DFT results

Hf3TiIn in Imm2 | r²SCAN (remark: without LO-TO splitting) | highest-frequency Γ mode without LO–TO splitting 218 cm^-1